Computed values

InAl5Sb6 (Pm), Sn substituting for Sb (site 3 of 6), 8.33% Sn | DFT (r2SCAN) | length of lattice vector a 7.643 Å | b-axis length 4.406 Å | lattice parameter c 10.85 Å | average of the 4 shortest interatomic distances from the doping site 2.689 Å | ΔV_atom/V_atom 0.110 %
PtCu2Al (C2/m) | DFT (r2SCAN) | length of lattice vector a 9.074 Å | b-axis length 2.781 Å | lattice parameter c 4.319 Å
In4S4Si (No. 9) | DFT (PBEsol) | length of lattice vector a 13.70 Å | b-axis length 10.84 Å | lattice parameter c 6.559 Å
Co3Mn2Si (No. 65) | DFT (r2SCAN) | length of lattice vector a 3.974 Å | b-axis length 11.98 Å | lattice parameter c 5.628 Å | density 7.801 g/cm^3 | mean NN distance 2.406 Å | average distance from Si to its 8 nearest neighbors 2.398 Å
FeNiZn2 (No. 123) | DFT (r2SCAN) | length of lattice vector a 2.615 Å | lattice parameter c 7.090 Å | density 8.404 g/cm^3 | mean NN distance 2.524 Å | shortest interatomic contact 2.493 Å
NiAs-type IrSn (No. 194), Co substituting for Sn, 8.33% Co doping | DFT (r2SCAN) | length of lattice vector a 3.961 Å | lattice parameter c 5.621 Å | average of the 6 shortest interatomic distances from the doping site 2.562 Å | ΔV_atom/V_atom -1.629 %
AgAlS2 (P3m1), Na substituting for Ag, 11.1% Na | hybrid DFT (HSE06) | length of lattice vector a 3.524 Å | lattice parameter c 6.879 Å | average of the 4 shortest interatomic distances from the doping site 2.679 Å | ΔV_atom/V_atom 0.582 %
CuSi2P3 (Cm), S substituting for P (next to 2 Cu and 2 Si), 1 in 15 | DFT (r2SCAN) | length of lattice vector a 6.418 Å | b-axis length 11.00 Å | lattice parameter c 3.699 Å | average of the 4 shortest interatomic distances from the doping site 2.290 Å | ΔV_atom/V_atom -0.299 %
ordered Sr0.75Ca0.25O (No. 221), As substituting for O (next to 2 Ca and 4 Sr), 1 in every 16 substituted | DFT (r2SCAN) | length of lattice vector a 5.183 Å | average of the 6 shortest interatomic distances from the doping site 2.824 Å | ΔV_atom/V_atom 6.076 %
ordered GaP0.75Sb0.25 (No. 121) | DFT (PBEsol) | length of lattice vector a 5.606 Å | lattice parameter c 11.18 Å | density 4.667 g/cm^3 | mean NN distance 2.391 Å | shortest interatomic contact 2.354 Å
CaO4SiSr (No. 11) | hybrid DFT (HSE06) | length of lattice vector a 5.469 Å | b-axis length 5.659 Å | lattice parameter c 6.707 Å
CuPt2 (No. 156) | DFT (r2SCAN) | length of lattice vector a 5.446 Å | lattice parameter c 6.645 Å
ordered CaBr1.5Cl0.5 (No. 6), Ag substituting for Ca (next to 5 Br and 1 Cl), 1 in every 8 substituted | DFT (r2SCAN) | length of lattice vector a 6.477 Å | b-axis length 4.211 Å | lattice parameter c 6.872 Å | average of the 6 shortest interatomic distances from the doping site 2.748 Å | ΔV_atom/V_atom -1.883 %
Mg6Pd5Sn (No. 12) | DFT (r2SCAN) | length of lattice vector a 8.054 Å | b-axis length 13.40 Å | lattice parameter c 4.464 Å
CsH6AsC2Se2 (No. 15) | DFT (r2SCAN) | length of lattice vector a 9.956 Å | b-axis length 10.15 Å | lattice parameter c 9.810 Å
Au2CuIn2Sn (No. 115) | DFT (r2SCAN) | length of lattice vector a 4.549 Å | lattice parameter c 6.387 Å
Cl4Cs2F2Se (No. 139), Bi substituting for Se, 1 in every 4 substituted | DFT (r2SCAN) | length of lattice vector a 7.154 Å | lattice parameter c 10.35 Å | average of the 2 shortest interatomic distances from the doping site 2.142 Å | ΔV_atom/V_atom 1.248 %
Hf4AlGeB2 (Amm2) | DFT (r2SCAN) | length of lattice vector a 14.13 Å | b-axis length 3.381 Å | lattice parameter c 5.853 Å | density 9.921 g/cm^3 | mean NN distance 2.499 Å | average distance from Al to its 6 nearest neighbors 3.062 Å
PbSe2Sn (No. 10), P substituting for Se (site 4 of 4), 1 in every 16 substituted | DFT (PBEsol) | length of lattice vector a 8.476 Å | b-axis length 6.002 Å | lattice parameter c 9.483 Å | average of the 6 shortest interatomic distances from the doping site 2.868 Å | ΔV_atom/V_atom -0.689 %
Al2As6BGa3 (No. 156), Si substituting for Al (site 1 of 2), 1 in every 6 substituted | DFT (r2SCAN) | length of lattice vector a 3.913 Å | lattice parameter c 19.27 Å | average of the 4 shortest interatomic distances from the doping site 2.377 Å | ΔV_atom/V_atom -0.205 %
Al3Cu3Ni2 (No. 189) | DFT (r2SCAN) | length of lattice vector a 6.493 Å | lattice parameter c 2.697 Å
SbSc2 (No. 129) | DFT (r2SCAN) | length of lattice vector a 4.219 Å | lattice parameter c 7.810 Å | density 5.058 g/cm^3 | mean NN distance 2.953 Å | shortest interatomic contact 2.939 Å; vs experiment: a = 4.205, c = 7.79 Å (Cu2Sb type)
PSc3Te (No. 11) | DFT (r2SCAN) | length of lattice vector a 6.405 Å | b-axis length 3.928 Å | lattice parameter c 8.695 Å
AgScSrTe3 (No. 11) | DFT (r2SCAN) | length of lattice vector a 8.671 Å | b-axis length 4.332 Å | lattice parameter c 9.899 Å